DFT results

We ran r2SCAN-L on A15 W (remark: doubtful) and found that its DOS within ~0.4 eV of E$_{F}$ is 0.387 states/eV per atom.

When a neutral Ga-site vacancy (5-fold site) in LaRhNiGa$_{2}$ (No. 129) (30-site supercell) is calculated with BLYP, the DOS within ~0.4 eV of E$_{F}$ is 0.603 states/eV per atom.

When TiNi$_{2}$Te$_{3}$ (No. 11) is calculated with HSEsol, the DOS within ~0.4 eV of E$_{F}$ is 0.528 states/eV per atom.

We ran DFT-LDA on Ba$_{2}$Mg$_{3}$In$_{4}$Al (No. 115) and found that its DOS within ~0.4 eV of E$_{F}$ is 0.447 states/eV per atom.

When a Mo-for-Ir substitution in B2 IrAl (No. 221) (6.25% Mo doping) is calculated with HSE12s, the DOS within ~0.4 eV of E$_{F}$ is 0.138 states/eV per atom.

We ran HSE06 hybrid DFT on a vanadium-for-Zr substitution in Zr$_{2}$Si (No. 140) (1-in-16 replacement) and found that its DOS within ~0.4 eV of E$_{F}$ is 0.382 states/eV per atom.

When a Cd-for-Bi substitution in Pt$_{5}$InBi (No. 123) (1-in-4 replacement) is calculated with GGA-PBEsol, the DOS within ~0.4 eV of E$_{F}$ is 0.489 states/eV per atom.

When Ba$_{2}$Ni$_{2}$Si$_{3}$Ge (No. 6) is calculated with HSE06 hybrid DFT, the DOS within ~0.4 eV of E$_{F}$ is 0.412 states/eV per atom and the enthalpy of mixing ΔH$_{mix}$ from the Cmcm end members BaNiGe$_{2}$ and BaNiSi$_{2}$ is -12.45 meV per atom.

We ran r2SCAN+D3(BJ) on Ta2Mo2S5Se3 (P3m1) and found that its DOS within ~0.4 eV of E$_{F}$ is 0.351 states/eV per atom.

We ran vdW-DF3-opt2 on Cd substituting for Al in Ag4Cu3Al (P3m1) (1 in 4) and found that its DOS within ~0.4 eV of E$_{F}$ is 0.290 states/eV per atom.

We ran HSE12s on W$_{2}$TiSi$_{2}$C$_{5}$ (No. 160) and found that its DOS within ~0.4 eV of E$_{F}$ is 0.293 states/eV per atom.

We ran HSE06 hybrid DFT on Pd substituting for Ir in Ti2Ir2Au (P4/mbm) (1 in 12) and found that its DOS within ~0.4 eV of E$_{F}$ is 0.429 states/eV per atom.